Calculated properties

r2SCAN+rVV10 predicts that SiH2Cl2 adsorbed on bare θ-TaN(0001), ending in Ta (coverage 1.12 per nm², intact) (remark: the surface is metastable, as it has a lower form; at best metastable, as a reacted form is lower in r2SCAN+rVV10) has a shortest Si_ads–Ta_surf bond distance of 2.53 Å, a shortest Cl_ads–Ta_surf bond distance of 2.54 Å, a shortest H_ads–Ta_surf bond distance of 1.88 Å, a largest-magnitude change in Si-Cl bond length on adsorption (signed) of 0.240 Å and a largest-magnitude change in Si-H bond length on adsorption (signed) of 0.229 Å.